Calculations on BNSc3 [#63] with r²SCAN yield a maximum local moment m_max of 0.17 μ_B, a saturation magnetization of 0.06 T, a modulus of the electron spin polarization P(EF) of 16 % and a magnetic energy difference ΔE = E_other − EFM (lowest-energy other order) of 0.1 meV per magnetic atom. Calculations on Mg2CdSb2 [P3m1] with HSE yield a calculated Eg of 0.13 eV. Calculations on Ag2O13S4 [#5] with r²SCAN+rVV10 yield a volume per atom of 13.5 Å³/atom. Calculations on Bi2Ir [#62] with r²SCAN yield a formation enthalpy of 0.03 eV per atom. With HSE, we obtain for ClF3K2Pd [#1] a calculated min. direct gap of 3.86 eV. With r²SCAN, we obtain for Ni3InH [P63/mmc] (element: H) an E_hull after complete H extraction of 54 meV atom⁻¹. With r²SCAN+rVV10, we obtain for Cl6CuK2Sc [#4] (spin-unpolarized) a formation enthalpy of -2.07 eV per atom. Calculations on Br6MnV [#148] with r²SCAN+U yield a maximum local moment m_max of 4.52 μ_B, a saturation magnetization of 0.33 T and a magnetic energy difference ΔE = E_other − EFM (lowest-energy other order) of 7.2 meV per magnetic atom. With r²SCAN+U, we obtain for Cl6FeNb [#5] a calculated min. direct gap of 0.64 eV. With r²SCAN+rVV10, we obtain for EuO8Re2 [#164] a maximum local moment m_max of 6.54 μ_B, a saturation magnetization of 0.47 T and a magnetic energy difference ΔE = E_other − EFM (lowest-energy other order) of 1 meV per magnetic atom. Calculations on Fe2MnO6Tc [#146] with r²SCAN+U yield a crystal density of 5.49 g/cm3. With r²SCAN, we obtain for LiMn2TeO6 [Pc] a formation enthalpy of -1.75 eV per atom. Calculations on MnNiO6Se2 [#14] with r²SCAN+U yield a crystal density of 5.21 g/cm3. Calculations on BiK2NaO4 [#13] with GGA-PBE yield a formation enthalpy of -1.31 eV per atom. With r²SCAN+rVV10, we obtain for Cl6CuNaRb2 [#164] a crystal density of 2.94 g/cm3 and a cohesive energy Ec of 3.10 eV per atom. With r²SCAN, we obtain for TaMoBe4 [F-43m] a crystal density of 7.91 g/cm3, a decomposition energy (negative if stable) of -11 meV atom⁻¹, a cohesive energy Ec of 5.10 eV per atom and a DOS at the Fermi level of 0.60 per eV per atom.